Simulation summary

| formula | case | method | remark | E_seg relative to the most stable site in bulk Mo (negative if bound) [eV] |
|---|---|---|---|---|
| interstitial O at the asymmetric 52.2° grain boundary (3 -4 0)/(2 -11 10) (Σ75) in bcc Mo | site ranked 135 of 142 from the most stable by a learned potential, 0.67 solute atoms per nm² | r²SCAN | not checked against measurements | -0.05 |